1. Sc5Se6S2 (P4332, no. 212): r²SCAN+rVV10 volume 23.8 Å^3/atom
2. Ba3PdGe2 (Cmcm, no. 63): r2SCAN meta-GGA volume 32.8 Å^3/atom